Computed values

Sn2S3Te (space group P1), Cl substituting for Te (site 1 of 2), 1 in 4 by r2SCAN+D3(BJ) => ΔE_sub -1.42 eV